SrIrPtAl2 intermetallic (P4/nmm, tetragonal) by r²SCAN => states at the Fermi level 0.37 per eV per atom
ZrNi3Si2 (C2/m) by r²SCAN => shear modulus 89.0 GPa, Young's modulus 231 GPa, Poisson ratio 0.30, density 6.89 g/cm³, hydrostatic bulk modulus 191 GPa, universal anisotropy index 0.34